Simulation summary

GFN1-xTB (tight binding) gives Pd7Cu intermetallic (Fm-3m, #225) a bulk modulus B of 138 GPa.
DFT-r2SCAN predicts that zirconium telluride (ZrTe) (P4/nmm, #129) has a bulk modulus B of 41 GPa.